{"formula": "clean (0001) facet of Ru", "case": "reaction SiH3(NiPr2) → SiH3* + NiPr2* (SiH3(NiPr2) = (diisopropylamino)silane) at a full inhibitor layer of butanethiol (bound by BuSH → C4H9S* + ½ H2; 5.7 per nm²), less one molecule per cell,, at a gas pressure of 10 Pa, in a 1.57 nm² simulation cell", "xc": "transition-state theory on r²SCAN+rVV10", "remark": "not checked against measurements; from a constrained structure, not a true saddle; the inhibitors move aside, over an unknown barrier; with estimated vibrations", "log10(ν / s⁻¹) of the reaction out of the adsorbed state at 250 °C": 12.7, "log10(k/s⁻¹) from the adsorbed state at 250 °C": -9.1}
{"formula": "amorphous SiO2 with 4.1 OH/nm²", "case": "reaction [C2H3O2]* + MoO2Cl2 → Cl* + [C2H3O2]MoO2Cl at a full inhibitor layer of acetic acid (bound by AcOH + OH* → C2H3O2* + H2O; 3.4 per nm²), at a gas pressure of 10 Pa, in a 1.45 nm² simulation cell", "xc": "transition-state theory on r²SCAN+rVV10", "remark": "not checked against measurements; a higher saddle may lie on the way; an unconfirmed saddle; one patch of a glass that a learned potential made; the slab has a lower form; with estimated vibrations", "log10(ν / s⁻¹) of the reaction out of the adsorbed state at 400 °C": 13.2, "log10(k/s⁻¹) from the adsorbed state at 400 °C": 1.4}